DFT results

According to r2SCAN meta-GGA, $\mathrm{V_{In}}^{0}$ (next to 1 Au, 3 Pd and 6 Sn) in Sn$_{3}$In$_{3}$Au$_{3}$Pd in P3m1 (30-atom simulation cell, with respect to the elemental phases) has a defect formation energy of 1.26 eV.
At the AM05 level, $\mathrm{V_{K}}^{0}$ in AgKRbP in P2$_{1}$/m (32-atom simulation cell, with respect to the elemental phases) (remark: doubtful: it includes the strain energy of another functional's geometry) shows a defect formation energy of 1.46 eV.
According to r²SCAN+D3(BJ)-ATM, $\mathrm{V_{O}}^{0}$ (site 1 of 3) in Nb$_{2}$Sr$_{3}$O$_{7}$ in I4/mmm (24-atom simulation cell, with respect to the elemental phases) has a defect formation energy of 6.99 eV.
According to PET-OMAD-S (machine-learned potential), $\mathrm{V_{Si}}^{0}$ (site 2 of 4) in MoZrSi$_{4}$C$_{6}$ in Pmm2 (48-atom simulation cell, with respect to the elemental phases) has a defect formation energy of 5.76 eV.
At the r²SCAN+D4 level, a neutral Zn vacancy in Zn4SSe3 in P-43m (32-atom cell, from the pure elements) shows a defect formation energy of 3.86 eV.
According to DFT-LDA, a neutral Co vacancy in TaIrCo4 in F-43m (24-atom cell, from the pure elements) (remark: doubtful: it includes the strain energy of another functional's geometry) has a defect formation energy of 1.77 eV.
At the HSE06 hybrid DFT level, $\mathrm{As_{Ni}}^{0}$ in Ni$_{4}$Zr$_{3}$Sb$_{2}$As$_{2}$ in Fmm2 (33-atom simulation cell, with respect to the elemental phases) (remark: doubtful: it includes the strain energy of another functional's geometry) shows a defect formation energy of 2.12 eV.
At the PET-MAD-S 1.6 (machine-learned potential) level, $\mathrm{C_{i}}^{0}$ in Cr$_{2}$Mo$_{3}$N$_{5}$ in P$\bar{6}$m2 (40-atom simulation cell, with respect to the elemental phases) shows a defect formation energy of 3.50 eV.
According to GGA-PBEsol, a neutral Co vacancy (next to 6 Co and 8 Ga) in RhCo4Ga5 in P4/mmm (40-atom cell, from the pure elements) has a defect formation energy of 0.46 eV.
According to HSE06 hybrid DFT, $\mathrm{V_{Ta}}^{0}$ (6-fold site) in MoTa$_{5}$N$_{6}$ in P31m (36-atom simulation cell, with respect to the elemental phases) (remark: doubtful: it includes the strain energy of another functional's geometry) has a defect formation energy of 2.25 eV.
According to HSE06 hybrid DFT, $\mathrm{v_{Zr}}^{0}$ in WV$_{4}$Zr in F$\bar{4}$3m (24-atom simulation cell, with respect to the elemental phases) (remark: doubtful: it includes the strain energy of another functional's geometry) has a defect formation energy of 5.75 eV.
According to r2SCAN meta-GGA, $\mathrm{K_{Na}}^{0}$ (site 2 of 2) in Na$_{2}$KAsI$_{6}$ in R3 (40-atom simulation cell, with respect to the elemental phases) has a defect formation energy of -0.37 eV.
According to r²SCAN+D3(BJ), a neutral Zn interstitial in Ba3Zn4Si4 in Immm (33-atom cell, from the pure elements) has a defect formation energy of 1.27 eV.
According to mBEEF, a neutral Ta-on-Ir antisite in Hf2TaIr in P4/mmm (32-atom cell, from the pure elements) (remark: doubtful: it includes the strain energy of another functional's geometry) has a defect formation energy of 2.46 eV.
At the GGA-PBEsol level, $\mathrm{V_{Cd}}^{0}$ in hcp cadmium in P6$_{3}$/mmc (36-atom simulation cell, with respect to the elemental phases) (remark: doubtful: it relaxed to a cell whose proportions differ from the given one's by over 8%) shows a defect formation energy of 0.00 eV. In the lab, Cd (P63/mmc) shows a vacancy formation energy of 0.39 eV (positron annihilation angular correlation).
According to r2SCAN meta-GGA, $\mathrm{V_{Si}}^{0}$ (next to 2 Ge, 3 Mo, 3 Si and 2 Ta) in MoTa$_{2}$Ge$_{2}$Si$_{4}$ in C2 (27-atom simulation cell, with respect to the elemental phases) has a defect formation energy of 1.29 eV.
At the GGA-PBEsol level, $\mathrm{V_{Al}}^{0}$ (site 3 of 4) in Al$_{5}$Zn$_{3}$Sr$_{2}$ in P$\bar{4}$m2 (30-atom simulation cell, with respect to the elemental phases) shows a defect formation energy of 1.35 eV.
According to GGA-PBEsol, $\mathrm{N_{i}}^{0}$ in Zr$_{5}$Hf$_{4}$Mg in P4/mmm (40-atom simulation cell, with respect to the elemental phases) has a defect formation energy of -4.03 eV.
According to r2SCAN meta-GGA, $\mathrm{V_{P}}^{0}$ (next to 4 In) in GaIn$_{3}$P$_{3}$As in P3m1 (32-atom simulation cell, with respect to the elemental phases) (remark: doubtful) has a defect formation energy of 2.70 eV.
According to r²SCAN+SOC, $\mathrm{V_{Pb}}^{0}$ (site 2 of 6) in Pb$_{2}$SSe in Cm (36-atom simulation cell, with respect to the elemental phases) (remark: doubtful: it includes the strain energy of another functional's geometry) has a defect formation energy of 2.23 eV.
According to r2SCAN meta-GGA, a neutral Cd-on-Te antisite (next to 4 Cd and 2 Sn) in CdSn4Te5 in I4/mmm (50-atom cell, from the pure elements) has a defect formation energy of 1.93 eV.
At the r2SCAN meta-GGA level, $\mathrm{V_{F}}^{0}$ (3-fold site) in AgMgF$_{4}$ in P2$_{1}$/c (24-atom simulation cell, with respect to the elemental phases) shows a defect formation energy of 2.10 eV.
At the r2SCAN meta-GGA level, $\mathrm{V_{Se}}^{0}$ (site 2 of 5) in Cd$_{8}$Se$_{7}$Te in Pm (32-atom simulation cell, with respect to the elemental phases) shows a defect formation energy of 3.19 eV.
According to GGA-PBEsol, $\mathrm{V_{Pd}}^{0}$ (site 2 of 4) in In$_{2}$Pd$_{9}$La in P4/mmm (24-atom simulation cell, with respect to the elemental phases) has a defect formation energy of 1.28 eV.